Simulation summary

compound, symmetry, functional, result
Rb2BrCl, P21/m, r²SCAN+rVV10, density 3.47 g/cm³; cohesive energy 3.22 eV/atom
CBTS, "P3_121, trigonal", r2SCAN meta-GGA, energy of formation -0.97 eV per atom